DFT results

Calculations on one NH3 molecule in SiOₓ (amorphous, x = 1.5, cell formula Si$_{44}$O$_{66}$) (at one cell's bottleneck, in a ring of 7 Si and 5 O atoms, centred 1.57 Å from the nearest atom of the undisturbed glass, closest contact H to O 1.80 Å, at the transition state) with r2SCAN+rVV10 (remark: the glass is a bond-switching model; for the intact gas, which may also react with the glass; a lower path may be missing) yield a highest harmonic vibrational wavenumber of the guest in the rigid glass of 3520 cm⁻¹, a 2nd largest harmonic wavenumber of the guest species with the host immobilized of 3490 cm⁻¹, a 3rd highest harmonic eigenfrequency of the guest with the glass immobilised of 3410 cm⁻¹, a rigid-host harmonic frequency ω of guest mode 4 (in descending order of frequency) of 1640 cm⁻¹, a rigid-host harmonic frequency ω of guest mode 5 (in descending order of frequency) of 1620 cm⁻¹ and a rigid-host harmonic frequency ω of guest mode 6 (in descending order of frequency) of 1350 cm⁻¹.
With r2SCAN+rVV10, we obtain for one Ne atom in a-La$_2$Si$_2$O$_7$ (at one cell's bottleneck, in a ring of 3 La, 1 Si and 4 O atoms, centred 1.3 Å from the nearest atom of the undisturbed glass, closest contact Ne to O 2.42 Å, at the transition state) (remark: a learned potential made the glass; bonds of the glass change) a highest harmonic vibrational wavenumber of the guest in the rigid glass of 310 cm⁻¹ and a 2nd largest harmonic wavenumber of the guest species with the host immobilized of 220 cm⁻¹.
With r2SCAN+rVV10, we obtain for one CH4 molecule in a-As$_2$Se$_3$ (at rest in the deepest energy well of a single cell, centered 2.72 Å from the closest atom of the undisturbed matrix, with a closest contact of 3.02 Å between H and Se) (remark: a learned potential made the glass) a rigid-host harmonic frequency ω of guest mode 13 (in descending order of frequency) of 110 cm⁻¹, a rigid-host harmonic frequency ω of guest mode 14 (in descending order of frequency) of 90 cm⁻¹ and a rigid-host harmonic frequency ω of guest mode 15 (in descending order of frequency) of 70 cm⁻¹.
Calculations on one CO molecule in a-GeSe$_2$ (at rest in the deepest energy well of a single cell, centered 3.29 Å from the closest atom of the undisturbed matrix, with a closest contact of 3.41 Å between C and Se) with r2SCAN+rVV10 (remark: a learned potential made the glass) yield a highest harmonic vibrational wavenumber of the guest in the rigid glass of 2150 cm⁻¹, a 2nd largest harmonic wavenumber of the guest species with the host immobilized of 160 cm⁻¹, a 3rd highest harmonic eigenfrequency of the guest with the glass immobilised of 100 cm⁻¹, a rigid-host harmonic frequency ω of guest mode 4 (in descending order of frequency) of 90 cm⁻¹, a rigid-host harmonic frequency ω of guest mode 5 (in descending order of frequency) of 60 cm⁻¹ and a rigid-host harmonic frequency ω of guest mode 6 (in descending order of frequency) of 50 cm⁻¹.
Calculations on one Ar atom in a-ZrSiO$_4$ (at rest in the deepest energy well of a single cell, centered 2.42 Å from the closest atom of the undisturbed matrix, with a closest contact of 2.74 Å between Ar and O) with r2SCAN+rVV10 (remark: a learned potential made the glass) yield a highest harmonic vibrational wavenumber of the guest in the rigid glass of 200 cm⁻¹, a 2nd largest harmonic wavenumber of the guest species with the host immobilized of 120 cm⁻¹ and a 3rd highest harmonic eigenfrequency of the guest with the glass immobilised of 90 cm⁻¹.
With r2SCAN+rVV10, we obtain for one H2O molecule in a-GeO$_2$ (at rest in the deepest energy well of a single cell, centered 2.51 Å from the closest atom of the undisturbed matrix, with a closest contact of 1.62 Å between H and O) (remark: a learned potential made the glass) a rigid-host harmonic frequency ω of guest mode 7 (in descending order of frequency) of 390 cm⁻¹, a rigid-host harmonic frequency ω of guest mode 8 (in descending order of frequency) of 240 cm⁻¹ and a rigid-host harmonic frequency ω of guest mode 9 (in descending order of frequency) of 120 cm⁻¹.
With r2SCAN+rVV10, we obtain for one N2 molecule in amorphous Al3O3N (at one cell's lowest site, centred 2.15 Å from the nearest atom of the undisturbed glass, closest contact N to Al 2.36 Å, at rest) (remark: a learned potential made the glass; for the intact gas, which may also react with the glass) a highest harmonic vibrational wavenumber of the guest in the rigid glass of 2420 cm⁻¹, a 2nd largest harmonic wavenumber of the guest species with the host immobilized of 370 cm⁻¹, a 3rd highest harmonic eigenfrequency of the guest with the glass immobilised of 300 cm⁻¹, a rigid-host harmonic frequency ω of guest mode 4 (in descending order of frequency) of 280 cm⁻¹, a rigid-host harmonic frequency ω of guest mode 5 (in descending order of frequency) of 250 cm⁻¹ and a rigid-host harmonic frequency ω of guest mode 6 (in descending order of frequency) of 170 cm⁻¹.
Calculations on one H2O molecule in borosilicate glass with four B to 15 Si (modelled as Si30B8O72) (at one cell's bottleneck, in a ring of 6 Si, 2 B and 8 O atoms, centred 2.18 Å from the nearest atom of the undisturbed glass, closest contact H to O 1.62 Å, at the transition state) with r2SCAN+rVV10 (remark: the glass is a bond-switching model) yield a rigid-host harmonic frequency ω of guest mode 7 (in descending order of frequency) of 390 cm⁻¹ and a rigid-host harmonic frequency ω of guest mode 8 (in descending order of frequency) of 270 cm⁻¹.
With r2SCAN+rVV10, we obtain for one NH3 molecule in amorphous TiSi2O6 (at one cell's bottleneck, in a ring of 5 Ti, 7 Si and 12 O atoms, centred 1.95 Å from the nearest atom of the undisturbed glass, closest contact H to O 2.20 Å, at the transition state) (remark: a learned potential made the glass; a lower path may be missing) a rigid-host harmonic frequency ω of guest mode 7 (in descending order of frequency) of 540 cm⁻¹, a rigid-host harmonic frequency ω of guest mode 8 (in descending order of frequency) of 420 cm⁻¹, a rigid-host harmonic frequency ω of guest mode 9 (in descending order of frequency) of 250 cm⁻¹, a rigid-host harmonic frequency ω of guest mode 10 (in descending order of frequency) of 240 cm⁻¹ and a rigid-host harmonic frequency ω of guest mode 11 (in descending order of frequency) of 160 cm⁻¹.
Calculations on one HF molecule in a-GeS$_2$ (transition-state structure in one cell's limiting constriction, whose centre lies 2.71 Å from the nearest atom of the undistorted network, shortest contact 2.42 Å from guest H to host S) with r2SCAN+rVV10 (remark: a learned potential made the glass) yield a highest harmonic vibrational wavenumber of the guest in the rigid glass of 3870 cm⁻¹, a 2nd largest harmonic wavenumber of the guest species with the host immobilized of 350 cm⁻¹, a 3rd highest harmonic eigenfrequency of the guest with the glass immobilised of 160 cm⁻¹, a rigid-host harmonic frequency ω of guest mode 4 (in descending order of frequency) of 110 cm⁻¹ and a rigid-host harmonic frequency ω of guest mode 5 (in descending order of frequency) of 80 cm⁻¹.
Calculations on one Ne atom in a-InGaZnO$_4$ (at rest in the deepest energy well of a single cell, centered 2.53 Å from the closest atom of the undisturbed matrix, with a closest contact of 2.62 Å between Ne and O) with r2SCAN+rVV10 (remark: a learned potential made the glass) yield a highest harmonic vibrational wavenumber of the guest in the rigid glass of 200 cm⁻¹, a 2nd largest harmonic wavenumber of the guest species with the host immobilized of 130 cm⁻¹ and a 3rd highest harmonic eigenfrequency of the guest with the glass immobilised of 90 cm⁻¹.
With r2SCAN+rVV10, we obtain for one N2 molecule in amorphous Ga2O3 (at one cell's lowest site, centred 2.19 Å from the nearest atom of the undisturbed glass, closest contact N to O 2.51 Å, at rest) (remark: a learned potential made the glass; bonds of the glass change) a highest harmonic vibrational wavenumber of the guest in the rigid glass of 2480 cm⁻¹, a 2nd largest harmonic wavenumber of the guest species with the host immobilized of 270 cm⁻¹, a 3rd highest harmonic eigenfrequency of the guest with the glass immobilised of 230 cm⁻¹, a rigid-host harmonic frequency ω of guest mode 4 (in descending order of frequency) of 210 cm⁻¹, a rigid-host harmonic frequency ω of guest mode 5 (in descending order of frequency) of 170 cm⁻¹ and a rigid-host harmonic frequency ω of guest mode 6 (in descending order of frequency) of 140 cm⁻¹.
Calculations on one N2 molecule in amorphous Nb2O5 (at one cell's bottleneck, in a ring of 7 Nb and 7 O atoms, centred 2 Å from the nearest atom of the undisturbed glass, closest contact N to O 2.38 Å, at the transition state) with r2SCAN+rVV10 (remark: a learned potential made the glass; bonds of the glass change; a lower path may be missing) yield a highest harmonic vibrational wavenumber of the guest in the rigid glass of 2450 cm⁻¹, a 2nd largest harmonic wavenumber of the guest species with the host immobilized of 340 cm⁻¹, a 3rd highest harmonic eigenfrequency of the guest with the glass immobilised of 310 cm⁻¹, a rigid-host harmonic frequency ω of guest mode 4 (in descending order of frequency) of 220 cm⁻¹ and a rigid-host harmonic frequency ω of guest mode 5 (in descending order of frequency) of 170 cm⁻¹.